formula; space group; case; method; remark; highest zone-center phonon [cm-1]
AgBa2Sb; Fm-3m; biaxially strained by +3% in the (001) plane; optB88-vdW; without LO-TO splitting; 86